First-principles data

Task: estimate the transition-state theory on rev-vdW-DF2//r²SCAN+rVV10 result for the reaction [C6H12BO2]* + Ru(tmm)(CO)3 → [C6H12BO2]Ru(tmm)(CO)2* + CO (Ru(tmm)(CO)3 = tricarbonyl(trimethylenemethane)ruthenium) at a full inhibitor layer of pinacolborane (bound by HBpin → BC6H12O2* + ½ H2; 2.5 per nm²) on bare Ru(0001) (1.57 nm² cell, gas at 10 Pa) (remark: not checked against measurements; a structure isn't fully relaxed; from a constrained structure, not a true saddle; with estimated vibrations).
Answer: decadic logarithm of the rate coefficient in s⁻¹ for reaction out of the adsorbed state at 250 °C -19.6

Q: What does transition-state theory on optB88-vdW//r²SCAN+rVV10 give for the reaction [C6H6N]* + NiCp2 → C5H5* + [C6H6N]Ni(C5H5) (NiCp2 = bis(cyclopentadienyl)nickel) at a full inhibitor layer of aniline (bound by aniline → C6H6N* + ½ H2; 5.4 per nm²), less one molecule per cell, on Cu(111) (clean surface) (1.48 nm² surface unit cell, gas-phase pressure of 10 Pa) (remark: not checked against measurements; a higher saddle may lie on the way; a lower path may exist; an inhibitor lifts off the surface, over an unknown barrier; from a constrained structure, not a true saddle; with estimated vibrations)?
A: The decadic logarithm of the rate coefficient in s⁻¹ for reaction out of the adsorbed state at 250 °C is -18.0.

Q: What does transition-state theory on rev-vdW-DF2//r²SCAN+rVV10 give for the reaction Mo(CO)6 → Mo(CO)5* + CO* at a full inhibitor layer of octylphosphonic acid (bound by OctPO3H2 → PC8H18O3* + ½ H2; 5.0 per nm²) on clean TiN(100) (1.78 nm² surface unit cell, gas-phase pressure of 10 Pa) (remark: not checked against measurements; a surface atom is drawn up, over an unknown barrier; from a constrained structure, not a true saddle; its electronic state is in doubt; with estimated vibrations)?
A: The decadic logarithm of the rate coefficient in s⁻¹ for reaction out of the adsorbed state at 250 °C is -48.1.

Q: What does transition-state theory on ωB97M-V//r²SCAN+rVV10 give for the reaction O-H* + Hf(NMe2)4 → O-Hf(NMe2)3* + HNMe2 (Hf(NMe2)4 = tetrakis(dimethylamido)hafnium) at a full inhibitor layer of 1-octanethiol (bound by OctSH + OH* → C8H17S* + H2O; 4.2 per nm²) on amorphous HfO₂ with 6.7 OH/nm² (1.19 nm² surface unit cell, gas-phase pressure of 10 Pa) (remark: not checked against measurements; from a constrained structure, not a true saddle; one patch of a glass that a learned potential made; with estimated vibrations)?
A: The decadic logarithm of the rate coefficient in s⁻¹ for reaction out of the adsorbed state at 250 °C is -37.7.

Q: What does transition-state theory on rev-vdW-DF2//r²SCAN+rVV10 give for the reaction [C2H6N]* + Ru(EtCp)2 → EtCp* + [C2H6N]Ru(EtCp) (Ru(EtCp)2 = bis(ethylcyclopentadienyl)ruthenium) at a full inhibitor layer of (dimethylamino)trimethylsilane (bound by SiMe3(NMe2) → SiC3H9* + C2H6N*; 0.7 per nm²) on dehydrated surface of amorphous SiO₂ bearing strained, exposed Si centers and 1.4 free OH groups per square nanometer (1.45 nm² surface unit cell, gas-phase pressure of 10 Pa) (remark: not checked against measurements; a higher saddle may lie on the way; from a constrained structure, not a true saddle; one patch of a glass that a learned potential made; the slab has a lower form; with estimated vibrations)?
A: The decadic logarithm of the rate coefficient in s⁻¹ for reaction out of the adsorbed state at 250 °C is -30.5.

Q: What does transition-state theory on optB88-vdW//r²SCAN+rVV10 give for the reaction GeCl4 → GeCl3* + Cl* (with one of the surface's OH pulled off it and onto the Ge, so that the unit has no bond to the surface) on amorphous Al2O3 with 7.2 OH per nm² (1.11 nm² cell, gas at 10 Pa) (remark: r2SCAN+rVV10 missed its lab check on sticking probabilities; a lower path may exist; includes a surface proton's move; one patch of a glass that a learned potential made; the saddle may be that of another motion; the slab has a lower form; with estimated vibrations)?
A: The decadic logarithm of the rate coefficient in s⁻¹ for reaction out of the adsorbed state at 250 °C is 4.4.

Task: estimate the transition-state theory on optB88-vdW//r²SCAN+rVV10 result for the reaction [C5H7O2]* + Mo(C6H6)2 → [C5H7O2]Mo(C6H6)* + C6H6 at a full inhibitor layer of acetylacetone (enol) (bound by Hacac → C5H7O2* + ½ H2; 2.7 per nm²) on W(110) (clean surface) (1.48 nm² surface unit cell, gas-phase pressure of 10 Pa) (remark: not checked against measurements; from a constrained structure, not a true saddle; with estimated vibrations).
Answer: decadic logarithm of the rate coefficient in s⁻¹ for reaction out of the adsorbed state at 250 °C -5.7

Q: What does transition-state theory on HSE06-D3(BJ)//r²SCAN+rVV10 give for the reaction MoO2(acac)2 → MoO2(acac)* + acac* (opening one of the surface's Si-Si bonds; MoO2(acac)2 = bis(acetylacetonato)dioxomolybdenum) on Si(100)-(2×1), with one H on each dimer atom (2.36 nm² cell, gas at 10 Pa) (remark: r2SCAN+rVV10 missed its lab check on sticking probabilities; a higher saddle may lie on the way; an unconfirmed saddle; with estimated vibrations)?
A: The decadic logarithm of the rate coefficient in s⁻¹ for reaction out of the adsorbed state at 250 °C is -4.8.